Calculations on a recoiling O atom in Si2N2O (sinoite structure, axes c < b < a, bonded to 2 Si, 200-atom cell at 0 K, kicked along [-0.18 0.26 1], 61° from pointing at a bonded neighbour, on a line that passes 1.3 Å from the N atom 2.5 Å ahead) with r2SCAN molecular dynamics yield a greatest kinetic energy of any other atom (after a recoil of 11.9 eV) of 1.3 eV, a greatest kinetic energy of any other atom (after a recoil of 14.3 eV) of 1.8 eV, a greatest kinetic energy of any other atom (after a recoil of 17.2 eV) of 1.5 eV, a greatest kinetic energy of any other atom (after a recoil of 18.8 eV) of 1.5 eV and a greatest kinetic energy of any other atom (after a recoil of 20.6 eV) of 2.2 eV.